First-principles data

Task: estimate the DFT (PBEsol) result for N2 S2 Si1 V2 (11-20) (P-6m2, no. 187) (7.5 Å slab).
Answer: WF 5.42 eV

Task: estimate the DFT (PBEsol) result for Ir substituting for Cu in Cu2Al3 (P-3m1) (1 in 12).
Answer: density of states within about 0.4 eV of the Fermi energy 0.265 states/eV per atom

Task: estimate the DSH result for Rb substituting for Cs in CsK2Sb (Fm-3m) (1 in 8).
Answer: calculated max. energy gap near E<sub>F</sub> 1.771 eV and calculated gap between the highest occupied and lowest unoccupied levels 1.771 eV
In the lab, CsK2Sb (cubic, Fm-3m) shows a band gap of 1.0 eV (p-type photocathode).

Task: estimate the HSE06 hybrid DFT result for In1 Mg2 Pd9 (P4/mmm, no. 123).
Answer: density of states within about 0.4 eV of the Fermi energy 0.611 states/eV per atom

Task: estimate the r2SCAN meta-GGA result for Br3 Cl3 Cs2 K1 Mo1 (Fmm2, no. 42) (remark: doubtful: the cell and its end members may not have kept one structure).
Answer: alloy formation enthalpy from the Fm-3m parent compounds Cs<sub>2</sub>KMoBr<sub>6</sub> and Cs<sub>2</sub>KMoCl<sub>6</sub> 3.125 meV per atom

Q: What does DFT-LDA give for C1 Ge1 Y3 (Cmcm, no. 63) (remark: doubtful: it includes the strain energy of another functional's geometry)?
A: The formation enthalpy is -0.60 eV/atom.

Task: estimate the r2SCAN+SOC result for a neutral Ga-on-Te antisite in Y4GaTeSe2 (P2/m) (32-atom cell).
Answer: density of states within about 0.4 eV of the Fermi energy 0.342 states/eV per atom

Q: What does DFT (PBEsol) give for Ga1 Sc3 (P6<sub>3</sub>/mmc, no. 194)?
A: The cell volume per atom is 20.2 Å³ per atom.

Q: What does mBEEF give for the (11-20) surface of LaScO3 (P-6m2) (11.9 Å film) (remark: doubtful: it includes the strain energy of another functional's geometry)?
A: The specific surface energy is 1.60 J/m^2.

Q: What does r2SCAN+D3(BJ)-ATM give for an As<sub>Si</sub> center in stishovite (silicon dioxide) (P4<sub>2</sub>/mnm, no. 136) (on 1 of 8 sublattice sites)?
A: The substitutional energy is 7.50 eV.

Task: estimate the HSE06 hybrid DFT result for a Zn<sub>Al</sub> center (next to 1 As, 1 Ga and 2 P) in Al3 As3 Ga5 P5 (P1, no. 1) (on 1 of 6 sublattice sites).
Answer: calculated max. energy gap near E<sub>F</sub> 0.881 eV and calculated gap between the highest occupied and lowest unoccupied levels 0.000 eV

Task: estimate the optB88-vdW result for a neutral Se<sub>S</sub> center (site 1 of 3) in Pt4 S3 Se4 Te1 (Cm, no. 8) (24-atom host supercell, chemical potentials taken from the elemental phases) (remark: doubtful: it includes the strain energy of another functional's geometry).
Answer: defect formation energy 0.35 eV

Task: estimate the r2SCAN+SOC result for a neutral v<sub>Ta</sub> center in Nb1 O6 Ta2 (P4<sub>2</sub>/mnm, no. 136) (periodic cell with 36 atoms).
Answer: density of states within about 0.4 eV of the Fermi energy 0.234 states/eV per atom

Q: What does DFT (PBEsol) give for a Bi<sub>Mg</sub> center in monoclinic magnesium tungsten oxide (on 1 of 4 sublattice sites)?
A: The substitutional energy is 5.35 eV.

Task: estimate the PET-OMat-S (machine-learned potential) result for Mg5 Pt3 (101) (I4/mcm, no. 140) (4.7 Å slab).
Answer: specific surface energy 1.02 J/m^2

Task: estimate the HSE06+D3(BJ) result for a neutral Al interstitial in Al2Se3 (P3m1) (45-atom cell).
Answer: calculated max. energy gap near E<sub>F</sub> 1.175 eV and calculated gap between the highest occupied and lowest unoccupied levels 0.000 eV
In the lab, undoped Al2Se3 (defect wurtzite, P63mc) shows a band gap of 3.1 eV (300 K).

Task: estimate the DFT (PBEsol) result for Ga1 In3 Rh3 (R-3m, no. 166).
Answer: density of states within about 0.4 eV of the Fermi energy 0.502 states/eV per atom, shear modulus (VRH average) 43.55 GPa, Young's modulus (Voigt–Reuss–Hill average) 119.1 GPa, stiffness matrix element C11 234.9 GPa, stiffness matrix element C12 118.9 GPa and stiffness matrix element C13 98.30 GPa

Q: What does HSE06 hybrid DFT give for Zr4O (R-3)?
A: The density of states within about 0.4 eV of the Fermi energy is 0.394 states/eV per atom.

Task: estimate the r2SCAN+D3(BJ)-ATM result for Pd substituting for Mo in ZrMo2O8 (P-3m1) (16.7% Pd) (remark: doubtful).
Answer: calculated max. energy gap near E<sub>F</sub> 1.988 eV

Task: estimate the r2SCAN meta-GGA result for a neutral Cl vacancy (4-fold site) in SrClBr (Pm) (24-atom cell).
Answer: calculated max. energy gap near E<sub>F</sub> 3.793 eV and calculated gap between the highest occupied and lowest unoccupied levels 0.724 eV

Q: What does r2SCAN+rVV10 give for a nanosheet of magnesium iodide (R-3m, no. 166) (2-layer stack)?
A: The CBM depth below vacuum is 2.59 eV.

Task: estimate the PET-OMat-S (machine-learned potential) result for Ag1 In2 Sn1 Sr1 (I4mm, no. 107) (remark: without LO-TO splitting).
Answer: top zone-centre optical mode 159 cm^-1

Task: estimate the r2SCAN meta-GGA result for a neutral v<sub>Sc</sub> center (13-fold site) in Sc3 Se1 (P1, no. 1) (periodic cell with 32 atoms).
Answer: density of states within about 0.4 eV of the Fermi energy 1.078 states/eV per atom

Q: What does r2SCAN+D3(BJ) give for a sheet of Ga4SeS3 (C2/m) (1 layer)?
A: The CBM depth below vacuum is 3.51 eV.

Task: estimate the HSE06 hybrid DFT result for Co substituting for Ge in Cu2GeSe3 (Cm) (1 in 5).
Answer: density of states within about 0.4 eV of the Fermi energy 0.206 states/eV per atom, spin polarization near E<sub>F</sub> 27.28 %, total magnetization of the cell 1.944 μB and maximum local spin moment 2.295 μB

Q: What does rVV10 give for a neutral Al<sub>i</sub> center in Al4 Co1 Pt2 (R-3m, no. 166) (28-atom host supercell, chemical potentials taken from the elemental phases) (remark: doubtful: it includes the strain energy of another functional's geometry)?
A: The defect formation energy is 1.99 eV.

Q: What does r2SCAN+SOC give for Au2 Sn3 (10-11) (R-3c, no. 167) (5.9 Å slab)?
A: The WF is 4.39 eV.

Task: estimate the DFT (PBEsol) result for S1 Se4 Te1 Zn6 (C222, no. 21).
Answer: bulk elastic modulus 62 GPa

Q: What does r2SCAN meta-GGA give for a neutral Br-on-Sn antisite in Na2MnSnBr6 (R3) (40-atom cell) (remark: doubtful)?
A: The avg. 1NN radial relaxation around the defect (+ outward, − inward) is 0.241 Å and the largest atomic shift in the host crystal is 0.388 Å.

Task: estimate the DFT (PBEsol) result for Ag1 Hg1 S1 (C2/m, no. 12) (remark: doubtful: it relaxed to a cell whose proportions differ from the given one's by over 8%).
Answer: cell volume per atom 22.8 Å³ per atom

Q: What does DFT (PBEsol) give for a nanosheet of Se6 Sn2 V1 (P-31m, no. 162) (1 layer thick) (remark: doubtful: the cells may differ in a second way, such as a distortion that only some of them made, so their differences needn't come from the stated change)?
A: The density of states within about 0.2 eV of the Fermi energy is 0.480 states/eV per atom.

Task: estimate the r2SCAN+SOC result for the (100) surface of TiTa2W2Mo4 (C2/m) (12.8 Å film).
Answer: density of states within about 0.2 eV of the Fermi energy 0.708 states/eV per atom